First-principles data

TiNbC2 [R-3m] was studied in r2SCAN meta-GGA, where its modulus of elasticity in shear equals 210 GPa and its E equals 507 GPa.

Within phonons alone in r²SCAN, at 300 K, Zr2NbGe2 [P4/mbm] is found to have an electron MFP at 300 K (r²SCAN, incl. SOC correction if any) of 11.5 nm and a resistivity due to electron-phonon scattering at 300 K of 18.30 μΩ cm.

HfNb3C4 [Cmmm] was studied in r2SCAN meta-GGA, where its modulus of elasticity in shear equals 211 GPa and its E equals 512 GPa.

YbHg2 [P6/mmm] was studied in OFR2, where its ρ equals 13.47 g cm⁻³ and its N(E_F) equals 0.78 per eV per atom.